| compound | symmetry | system | method | remark | result |
|---|---|---|---|---|---|
| CHf4N3 | Cmmm, orthorhombic | -1.5% uniaxial strain along [010] | PET-OMat-S (machine-learned potential) | - | E_strain 4.228 meV atom⁻¹; tension-positive uniaxial stress -7.740 GPa |
| ordered Mg0.25Cd0.5Hg0.25Se | Pmm2, orthorhombic | -1.5% uniaxial strain along [010] | MACE-MPA-0 (machine-learned potential) | - | E_strain 0.845 meV atom⁻¹; tension-positive uniaxial stress -0.611 GPa |
| AsGaTi6 | P-6m2, hexagonal | -2% biaxial strain in the (0001) plane | DFT (PBEsol) | doubtful | E_strain 11.90 meV atom⁻¹ |
| ordered MoS0.5Se1.5 | P3m1, trigonal | +1.5% biaxial strain in the (0001) plane | DFT (LDA) | - | E_strain 6.230 meV atom⁻¹; direction-averaged in-plane stress σip (positive for tension) 3.584 GPa |
| CuGa5Se8 | P-42m, tetragonal | -2.4% uniaxial strain along [110] | DFT (PBEsol) | - | E_strain 3.629 meV atom⁻¹; tension-positive uniaxial stress -2.081 GPa |
| ordered Sn0.25Si0.25Ge0.5 | Fmm2, orthorhombic | +3% biaxial strain in the (001) plane, other dimensions held | GFN1-xTB (tight binding) | - | E_strain 21.39 meV atom⁻¹; direction-averaged in-plane stress σip (positive for tension) 3.930 GPa |
| W3Mo2 | Fmmm | -3% biaxial strain in the (001) plane | EAM (force field) | - | E_strain 51.06 meV atom⁻¹; direction-averaged in-plane stress σip (positive for tension) -18.20 GPa |
| Al4O8Sn | C2/m, monoclinic | -1.5% biaxial strain in the (001) plane | rigid-ion Morse (force field) | - | E_strain 5.421 meV atom⁻¹; direction-averaged in-plane stress σip (positive for tension) -5.687 GPa |
| Al2AsGaSb2 | Imm2, orthorhombic | +1% biaxial strain in the (001) plane | PW91 | - | E_strain 1.454 meV atom⁻¹; direction-averaged in-plane stress σip (positive for tension) 0.824 GPa |
| ordered InAl0.5Ga0.5O3 | Cm, monoclinic | +1.5% biaxial strain in the (100) plane | DFT (PBEsol) | - | E_strain 2.920 meV atom⁻¹; direction-averaged in-plane stress σip (positive for tension) 2.942 GPa |
| GeO12Si4Sn | C2, monoclinic | -2.4% biaxial strain in the (001) plane, other dimensions held | RPBE | doubtful: it includes the strain energy of another functional's geometry | E_strain 8.743 meV atom⁻¹ |
| Ga2InN3 | P-3m1 | +1% uniaxial strain along [11-20] | DFT (PBE) | - | E_strain 0.800 meV atom⁻¹; tension-positive uniaxial stress 2.456 GPa |
| Co2FeMnNi4 | Pmm2, orthorhombic | +3.6% uniaxial strain along [001], other dimensions held | MACE-MPA-0 (machine-learned potential) | - | E_strain 11.95 meV atom⁻¹; tension-positive uniaxial stress 9.081 GPa |
| HfTi3O8 | Cm | -1.5% biaxial strain in the (001) plane | GFN1-xTB (tight binding) | - | E_strain 4.121 meV atom⁻¹; direction-averaged in-plane stress σip (positive for tension) -3.995 GPa |
| Hg2Mg3S4Se | R3m | +1% biaxial strain in the (0001) plane | SevenNet-0 (machine-learned potential) | - | E_strain 1.158 meV atom⁻¹; direction-averaged in-plane stress σip (positive for tension) 0.725 GPa |
| CoNi4Si10 | Immm, orthorhombic | +1% uniaxial strain along [001] | MACE-MPA-0 (machine-learned potential) | - | E_strain 0.671 meV atom⁻¹; tension-positive uniaxial stress 1.604 GPa |